Computed values

harmonic transition-state theory on r²SCAN+rVV10//rev-vdW-DF2 predicts that the reaction NiCp(NO)* → Ni(NO)* + (Cp)* on Si-terminated NiSi2(111) precovered with 7.8 Cl per nm² (1.15 nm² cell) (remark: the same calculation in rev-vdW-DF2 missed its lab check on clean surfaces' barriers; the surface itself rearranges; the layer rearranges into a higher form than its reference, and a lower one may exist; any barrier to entering the layer is left out; only an estimate, as no saddle converged; may be too fast, as any rise to the separated fragments isn't counted) has a base-10 logarithm of the reaction probability per incident gas molecule at 300 °C, if not blocked by the layer of -13.6. harmonic transition-state theory on r²SCAN+rVV10//rev-vdW-DF2 predicts that the reaction Ni(EtCp)2* → Ni(cyclo[C(CHCH3)CHCHCHCH])(EtCp)* + H* on Ni/Si-terminated NiSi(111) precovered with 7.8 Ni per nm² (1.54 nm² cell) (remark: the same calculation in rev-vdW-DF2 missed its lab check on clean surfaces' barriers; may be too fast, as any rise to the separated fragments isn't counted) has a log10 of the reaction probability per gas-surface collision at 300 °C of 0.0.